Computed values

| Formula | Case | Method | Remark | Result |
|---|---|---|---|---|
| elementary step cyclo[C(CH2CH3)(O)CCHCHCHCH]* → cyclo[C(CH2CH3)(O)CCCHCHCH]* + H* on the Mo(321) surface | - | harmonic transition-state theory on rev-vdW-DF2 | this method missed its lab check on barriers | base-10 logarithm of the forward reaction rate constant in s⁻¹ at 200 °C 7.9; base-10 logarithm of the forward reaction rate constant in s⁻¹ at 300 °C 8.9; base-10 logarithm of the forward reaction rate constant in s⁻¹ at 400 °C 9.7; log10 of the reverse rate constant in s⁻¹ at 300 °C, per site at unit coverages 0.9 |
| reaction SiClI3* → SiClI2* + I* on Si-terminated ZrSi2(021) (axes c < a < b) | - | harmonic transition-state theory on RPBE//rev-vdW-DF2 | the path may rise further; only an estimate, as no saddle converged; the reactant is unbound in this method, so this means little | base-10 logarithm of the forward reaction rate constant in s⁻¹ at 200 °C 13.0; base-10 logarithm of the forward reaction rate constant in s⁻¹ at 300 °C 13.1; base-10 logarithm of the forward reaction rate constant in s⁻¹ at 400 °C 13.1 |
| the reaction PH* → H* + P* on Al/Co-terminated CoAl(110) | - | harmonic transition-state theory on RPBE//rev-vdW-DF2 | the saddle is mainly another motion than the bond's breaking | base-10 logarithm of the forward reaction rate constant in s⁻¹ at 200 °C 9.2; base-10 logarithm of the forward reaction rate constant in s⁻¹ at 300 °C 9.9; base-10 logarithm of the forward reaction rate constant in s⁻¹ at 400 °C 10.4; log10 of the reverse rate constant in s⁻¹ at 300 °C, per site at unit coverages 3.8 |
| the reaction CH3C* → CH2C* + H* on Si-terminated NiSi2(111) | - | harmonic transition-state theory on r²SCAN+rVV10//rev-vdW-DF2 | the same calculation in rev-vdW-DF2 missed its lab check on barriers | base-10 logarithm of the forward reaction rate constant in s⁻¹ at 200 °C 4.2; base-10 logarithm of the forward reaction rate constant in s⁻¹ at 300 °C 5.7; base-10 logarithm of the forward reaction rate constant in s⁻¹ at 400 °C 6.8; log10 of the reverse rate constant in s⁻¹ at 300 °C, per site at unit coverages 3.8 |
| the reaction H2* + F* → HF* + H* on Al-terminated Al3Ta(110) | - | harmonic transition-state theory on optB88-vdW//rev-vdW-DF2 | the same calculation in rev-vdW-DF2 missed its lab check on barriers | log10 of the forward reaction rate per site in s⁻¹ at unit coverages and 200 °C -6.8; log10 of the forward reaction rate per site in s⁻¹ at unit coverages and 300 °C -3.8; log10 of the forward reaction rate per site in s⁻¹ at unit coverages and 400 °C -1.7; log10 of the reverse rate constant in s⁻¹ at 300 °C, per site at unit coverages 12.0 |
| the reaction Ru(dmbd)(CO)3* → Ru(CO)3* + dmbd* on Ru/Si-terminated CsCl-type RuSi(110) | dmbd: 2,3-dimethylbutadiene | harmonic transition-state theory on optB88-vdW//rev-vdW-DF2 | the same calculation in rev-vdW-DF2 missed its lab check on barriers; the path may rise further; only an estimate, as no saddle converged | base-10 logarithm of the forward reaction rate constant in s⁻¹ at 200 °C 5.6; base-10 logarithm of the forward reaction rate constant in s⁻¹ at 300 °C 6.7; base-10 logarithm of the forward reaction rate constant in s⁻¹ at 400 °C 7.5; log10 of the reverse rate constant in s⁻¹ at 300 °C, per site at unit coverages -5.7; log10 of the reaction probability per incident gas molecule at 300 °C -3.3 |
| reaction of adsorbed Cp with adsorbed atomic O to form adsorbed cyclo[CCHCHCHCH] and adsorbed OH on Ru(0001) | - | harmonic transition-state theory on r²SCAN+rVV10//rev-vdW-DF2 | the same calculation in rev-vdW-DF2 missed its lab check on barriers | log10 of the forward reaction rate per site in s⁻¹ at unit coverages and 200 °C -5.4; log10 of the forward reaction rate per site in s⁻¹ at unit coverages and 300 °C -2.2; log10 of the forward reaction rate per site in s⁻¹ at unit coverages and 400 °C 0.1; log10 of the reverse rate constant in s⁻¹ at 300 °C, per site at unit coverages 6.9 |
| CuI* + Si* → Cu* + SiI* on Cu(111) | - | harmonic transition-state theory on rev-vdW-DF2 | this method missed its lab check on barriers; only an estimate, as no saddle converged | log10 of the forward reaction rate per site in s⁻¹ at unit coverages and 200 °C 9.3; log10 of the forward reaction rate per site in s⁻¹ at unit coverages and 300 °C 10.0; log10 of the forward reaction rate per site in s⁻¹ at unit coverages and 400 °C 10.5; log10 of the reverse rate constant in s⁻¹ at 300 °C, per site at unit coverages 13.1 |
| NH2NH(ads) → NHNH(ads) + H(ads) on TiN(100) with mixed N/Ti termination | - | harmonic transition-state theory on rev-vdW-DF2 | this method missed its lab check on barriers | base-10 logarithm of the forward reaction rate constant in s⁻¹ at 200 °C 2.6; base-10 logarithm of the forward reaction rate constant in s⁻¹ at 300 °C 4.4; base-10 logarithm of the forward reaction rate constant in s⁻¹ at 400 °C 5.6; log10 of the reverse rate constant in s⁻¹ at 300 °C, per site at unit coverages 7.6 |
| reaction Cu(hfac)2* → Cu(CF3C(O)CC(CF3)O)(hfac)* + H* on Al-terminated θ-CuAl2(001) precovered with 21.9 Cu per nm² | 1.83 nm² cell, hfac: hexafluoroacetylacetonate | harmonic transition-state theory on rev-vdW-DF2 | this method missed its lab check on clean surfaces' barriers; the surface itself rearranges; the layer rearranges into a lower form than its reference; it may split as it lands; counts from the reactant's rearranged layer; the layer is metastable; may be too fast, as any rise to the separated fragments isn't counted | base-10 logarithm of the forward reaction rate constant in s⁻¹ at 200 °C -2.0; base-10 logarithm of the forward reaction rate constant in s⁻¹ at 300 °C 0.5; base-10 logarithm of the forward reaction rate constant in s⁻¹ at 400 °C 2.3 |
| the reaction H2* → 2 H* on Si-terminated C54-TiSi2(111) precovered with 8.8 Si per nm² | 1.36 nm² cell | harmonic transition-state theory on optB88-vdW//rev-vdW-DF2 | the same calculation in rev-vdW-DF2 missed its lab check on clean surfaces' barriers; DFT didn't follow the whole path | base-10 logarithm of the forward reaction rate constant in s⁻¹ at 200 °C 0.8; base-10 logarithm of the forward reaction rate constant in s⁻¹ at 300 °C 2.3; base-10 logarithm of the forward reaction rate constant in s⁻¹ at 400 °C 3.5; log10 of the reverse rate constant in s⁻¹ at 300 °C, per site at unit coverages 3.0; log10 of the reaction probability per incident gas molecule at 300 °C -8.9 |
| AlH(CH3)2Cl* + RuCl3* → Al(CH3)2Cl* + RuHCl3* on RuAl(100) (Al termination) | - | harmonic transition-state theory on RPBE//rev-vdW-DF2 | a bond is so stretched that an adsorbate may be little more than its pieces; the barrier may be far too high, as the path may not begin at the reactant's lowest pose | log10 of the forward reaction rate per site in s⁻¹ at unit coverages and 200 °C 0.5; log10 of the forward reaction rate per site in s⁻¹ at unit coverages and 300 °C 2.4; log10 of the forward reaction rate per site in s⁻¹ at unit coverages and 400 °C 3.8 |
| WOF3_ads → WOF2_ads + F_ads on silicon-terminated tetragonal WSi2(112) | - | harmonic transition-state theory on r²SCAN+rVV10//rev-vdW-DF2 | the same calculation in rev-vdW-DF2 missed its lab check on barriers; no saddle, as the path falls straight to the products | base-10 logarithm of the forward reaction rate constant in s⁻¹ at 200 °C 13.0; base-10 logarithm of the forward reaction rate constant in s⁻¹ at 300 °C 13.1; base-10 logarithm of the forward reaction rate constant in s⁻¹ at 400 °C 13.1; log10 of the reverse rate constant in s⁻¹ at 300 °C, per site at unit coverages 7.6 |
| reaction SiOC(CH3)(CHC(CH3)(O))* → acac* + Si* on Ni/Si-terminated NiSi(111) | acac: acetylacetonate | harmonic transition-state theory on optB88-vdW//rev-vdW-DF2 | the same calculation in rev-vdW-DF2 missed its lab check on barriers; the surface itself rearranges; the barrier may be too low, as DFT didn't follow the whole path | base-10 logarithm of the forward reaction rate constant in s⁻¹ at 200 °C 6.6; base-10 logarithm of the forward reaction rate constant in s⁻¹ at 300 °C 7.7; base-10 logarithm of the forward reaction rate constant in s⁻¹ at 400 °C 8.4; log10 of the reverse rate constant in s⁻¹ at 300 °C, per site at unit coverages 3.6 |
| scission of surface-bound SiHOH into surface-bound OH and SiH on W(110) | - | harmonic transition-state theory on r²SCAN+rVV10//rev-vdW-DF2 | the same calculation in rev-vdW-DF2 missed its lab check on barriers | base-10 logarithm of the forward reaction rate constant in s⁻¹ at 200 °C 3.4; base-10 logarithm of the forward reaction rate constant in s⁻¹ at 300 °C 5.0; base-10 logarithm of the forward reaction rate constant in s⁻¹ at 400 °C 6.0; log10 of the reverse rate constant in s⁻¹ at 300 °C, per site at unit coverages 3.3 |
| the reaction Ta(NH2)I2* → Ta(NH)I2* + H* on N-terminated ε-TaN(10-11) | - | harmonic transition-state theory on optB88-vdW//rev-vdW-DF2 | the same calculation in rev-vdW-DF2 missed its lab check on barriers | base-10 logarithm of the forward reaction rate constant in s⁻¹ at 200 °C 6.1; base-10 logarithm of the forward reaction rate constant in s⁻¹ at 300 °C 7.3; base-10 logarithm of the forward reaction rate constant in s⁻¹ at 400 °C 8.1; log10 of the reverse rate constant in s⁻¹ at 300 °C, per site at unit coverages -6.2 |
| the reaction MoO2(NH2)* → MoO(NH2)* + O* on Mo/N-terminated β-Mo2N(001) | - | harmonic transition-state theory on optB88-vdW//rev-vdW-DF2 | the same calculation in rev-vdW-DF2 missed its lab check on barriers | base-10 logarithm of the forward reaction rate constant in s⁻¹ at 200 °C 2.8; base-10 logarithm of the forward reaction rate constant in s⁻¹ at 300 °C 4.6; base-10 logarithm of the forward reaction rate constant in s⁻¹ at 400 °C 5.8; log10 of the reverse rate constant in s⁻¹ at 300 °C, per site at unit coverages 7.0 |
| the reaction SiHOC(CH3)(CHC(CH3)(O))* → SiOC(CH3)(CHC(CH3)(O))* + H* on Rh(111) | - | harmonic transition-state theory on RPBE//rev-vdW-DF2 | - | base-10 logarithm of the forward reaction rate constant in s⁻¹ at 200 °C 12.0; base-10 logarithm of the forward reaction rate constant in s⁻¹ at 300 °C 12.3; base-10 logarithm of the forward reaction rate constant in s⁻¹ at 400 °C 12.4; log10 of the reverse rate constant in s⁻¹ at 300 °C, per site at unit coverages 10.9 |
| loss of one Cl atom from adsorbed SiClCH3 to the surface, forming SiCH3* and Cl*, on Si-terminated TaSi2(10-12) | - | harmonic transition-state theory on r²SCAN+rVV10//rev-vdW-DF2 | the same calculation in rev-vdW-DF2 missed its lab check on barriers | base-10 logarithm of the forward reaction rate constant in s⁻¹ at 200 °C 8.7; base-10 logarithm of the forward reaction rate constant in s⁻¹ at 300 °C 9.4; base-10 logarithm of the forward reaction rate constant in s⁻¹ at 400 °C 9.9; log10 of the reverse rate constant in s⁻¹ at 300 °C, per site at unit coverages 2.8 |
| the reaction CH* → C* + H* on Al/Sc-terminated Al3Sc(111) | - | harmonic transition-state theory on optB88-vdW//rev-vdW-DF2 | the same calculation in rev-vdW-DF2 missed its lab check on barriers | base-10 logarithm of the forward reaction rate constant in s⁻¹ at 200 °C -0.9; base-10 logarithm of the forward reaction rate constant in s⁻¹ at 300 °C 1.5; base-10 logarithm of the forward reaction rate constant in s⁻¹ at 400 °C 3.3 |
| the reaction Ir(EtCp)(chd)* + H* → Ir(chd)* + EtCpH* on Ir(111) | EtCpH: 1-ethylcyclopentadiene, chd: 1,3-cyclohexadiene | harmonic transition-state theory on rev-vdW-DF2 | this method missed its lab check on barriers; the path may rise further; only an estimate, as no saddle converged | log10 of the forward reaction rate per site in s⁻¹ at unit coverages and 200 °C -0.8; log10 of the forward reaction rate per site in s⁻¹ at unit coverages and 300 °C 1.7; log10 of the forward reaction rate per site in s⁻¹ at unit coverages and 400 °C 3.4; log10 of the reverse rate constant in s⁻¹ at 300 °C, per site at unit coverages -19.1 |
| reaction acac* → CH3C(O)CC(CH3)O* + H* on Al/Rh-terminated RhAl(110) | acac: acetylacetonate | harmonic transition-state theory on RPBE//rev-vdW-DF2 | - | base-10 logarithm of the forward reaction rate constant in s⁻¹ at 200 °C 13.0; base-10 logarithm of the forward reaction rate constant in s⁻¹ at 300 °C 13.1; base-10 logarithm of the forward reaction rate constant in s⁻¹ at 400 °C 13.1; log10 of the reverse rate constant in s⁻¹ at 300 °C, per site at unit coverages 7.6 |
| SiH3(ads) → SiH2(ads) + H(ads) on Ti5Si3(0001) with mixed Si/Ti termination | - | harmonic transition-state theory on rev-vdW-DF2 | this method missed its lab check on barriers; the program warned about an electronic state | base-10 logarithm of the forward reaction rate constant in s⁻¹ at 200 °C 7.5; base-10 logarithm of the forward reaction rate constant in s⁻¹ at 300 °C 8.4; base-10 logarithm of the forward reaction rate constant in s⁻¹ at 400 °C 9.1; log10 of the reverse rate constant in s⁻¹ at 300 °C, per site at unit coverages 2.7 |
| fragmentation of surface-bound Ni(cyclo[C(CHCH3)CHCHCHCH]) into Ni and cyclo[C(CHCH3)CHCHCHCH] adsorbates on the (110) face of NiAl (Al/Ni-terminated) | - | harmonic transition-state theory on rev-vdW-DF2 | this method missed its lab check on barriers; DFT didn't follow the whole path | base-10 logarithm of the forward reaction rate constant in s⁻¹ at 200 °C -1.0; base-10 logarithm of the forward reaction rate constant in s⁻¹ at 300 °C 1.4; base-10 logarithm of the forward reaction rate constant in s⁻¹ at 400 °C 3.2; log10 of the reverse rate constant in s⁻¹ at 300 °C, per site at unit coverages 10.1 |